First-principles data

zirconium oxide Zr₃O [P6₃/mmc, No. 194], (10-13) surface by DFT (r2SCAN) → E_vac − E_F 3.66 eV
intermetallic Mn₄ZnGa₃ [P4/mmm, No. 123], (201) surface by DFT (r2SCAN) → E_vac − E_F 4.49 eV
antifluorite Rh₂P, (110) surface by DFT (PBEsol) → E_vac − E_F 4.88 eV
Bi3RhZrIr3O14 [C2], (001) surface by DFT (r2SCAN) → E_vac − E_F 4.16 eV
intermetallic Mn₅PdPt₄ [C2/m, No. 12], (010) surface by DFT (r2SCAN) → E_vac − E_F 4.41 eV
iron palladium zinc phosphide FePd₂ZnP [P4/nmm, No. 129], (113) surface by DFT (r2SCAN) → E_vac − E_F 4.58 eV
intermetallic Li₄Pm₂TlAl [R-3m, No. 166], (01-18) surface by DFT (r2SCAN) → E_vac − E_F 3.05 eV
manganese germanide Mn₄Ge [C2/m, No. 12], (001) surface by DFT (r2SCAN) → E_vac − E_F 4.87 eV
intermetallic Nb₃Zn [Pm-3n, No. 223], (210) surface by DFT (r2SCAN) → E_vac − E_F 4.10 eV
Ti5Fe6Ga [Cmmm], (100) surface, no spin by DFT (r2SCAN) → E_vac − E_F 4.60 eV
yttrium cobalt palladium antimonide Y₄CoPd₃Sb₄ [P-43m, No. 215], (100) surface by r2SCAN+rVV10 → E_vac − E_F 3.66 eV
TaFe2 [Fd-3m], (210) surface by DFT (r2SCAN) → E_vac − E_F 4.00 eV
intermetallic ZrMnPd₆ [P4/mmm, No. 123], (111) surface by DFT (r2SCAN) → E_vac − E_F 4.44 eV
vanadium cobalt silicide VCoSi [Pnma, No. 62], (210) surface by DFT (r2SCAN) → E_vac − E_F 4.83 eV
SmGdCrNiSi₄ [Pmmn, No. 59], (112) surface by DFT (r2SCAN) → E_vac − E_F 3.82 eV
NbMn2AlC2 [P63/mmc], (10-12) surface by DFT (PBEsol) → E_vac − E_F 4.11 eV